Q: What does r²SCAN give for Cu$_2$RhSe$_4$ in P2/m?
A: The density of electronic states g(E) within roughly 0.2 eV on either side of the Fermi level is 0.457 states/eV per atom.